DFT results

According to r2SCAN, cubic RbFe₄Sb₁₂ (#204) has a shear modulus of 55 GPa and a Young's modulus of 128 GPa.
According to r2SCAN, ZrPtPb (F-43m) has a volume of 22.5 Å³ per atom.
At the r2SCAN level, tetragonal Mn₂ZnAl (#123) shows a density of 6.06 g/cm³, an energy above competing phases of 26 meV/atom, a cohesive energy of 3.07 eV/atom and a states at Fermi level of 0.46 per eV per atom.
According to r2SCAN+rVV10, LaBiO2 (Cccm) has a formation energy of -2.57 eV per atom.
According to r2SCAN, monoclinic GeMoO₄ (#9) has a theoretical least direct gap of 0.58 eV.
At the r2SCAN+rVV10 level, monoclinic BaIn₂BiSb (#10) shows a net magnetic moment of 0.00 μB per atom.
At the r2SCAN+rVV10 level, RhBO3 (R-3c) shows a density of 6.01 g/cm³, an energy above competing phases of -42 meV/atom and a cohesive energy of 5.91 eV/atom.
According to r2SCAN, L21 Co₂FeIn has a formation energy of 0.04 eV per atom.